At the r²SCAN+rVV10 level, a bilayer of BiTeI (Te-Bi-I from the bottom) in AbC BcA stacking (sites lettered from the bottom, anions in capitals) (remark: not checked against measurements) shows an energy relative to AbC AbC stacking of 6.50 meV per unit cell, an electrostatic potential step (vacuum above minus below) of -798.8 mV and an electron transfer from the lower layer to the upper of 0.97 ×10¹² cm⁻².
At the r²SCAN+rVV10 level, a parallel bilayer of CaI2 in AbC CaB stacking (sites lettered from the bottom, anions in capitals) (remark: not checked against measurements) shows an energy relative to AbC AbC stacking of 70.21 meV per unit cell and an interlayer spacing between the facing atomic planes of 4.247 Å.
At the HSE06-D3(BJ) on r²SCAN+rVV10 geometries level, AbC/BcA-stacked ZrSSe over SnS<sub>2</sub> (Se, Zr and S planes from the bottom up) (sites lettered from the bottom, anions in capitals, strained to a common lattice) (remark: not checked against measurements; sensitive to the layer spacing, which this method didn't relax) shows an energy relative to AbC AbC stacking of 24.64 meV per unit cell.
According to rev-vdW-DF2, a parallel bilayer of CdI2-type ZnBr2 on SnSe2 in AbC CaB stacking (sites lettered from the bottom, anions in capitals, strained to a common lattice) (remark: not checked against measurements; sensitive to the choice of valence shells) has an energy relative to AbC AbC stacking of 64.33 meV per unit cell and an interlayer spacing between the facing atomic planes of 3.815 Å.